Compound, Symmetry, Theory, Result, experiment
tetragonal Au2MgI4, I4_1/a, r²SCAN+rVV10, cell volume per atom 36.5 Å³ per atom, -
Ca2HgBr6, R-3, rev-vdW-DF2, density ρ 4.47 g/cc; formation energy ΔE_cp relative to the most competing phases 19 meV atom⁻¹, -
orthorhombic IrPS, Pca2_1, DFT-r2SCAN, density ρ 9.30 g/cc; formation energy ΔE_cp relative to the most competing phases -212 meV atom⁻¹; energy of cohesion 5.37 eV atom⁻¹, "IrPS (pyrite type): density 9.4 g/cm³ (298 K, X-ray density)"
"solid solution of 29 mol% AlN in GaN, Mg-doped at a level of 10^18 cm⁻³, after growth at 900 °C with anion share 1", -, r²SCAN, Fermi energy at room temperature 0.182 eV, -